We ran revPBE+D3 on half-Heusler MnIrSn (remark: in its own antiferromagnetic order) and found that its magnetization M is 0.0 μ_B/atom.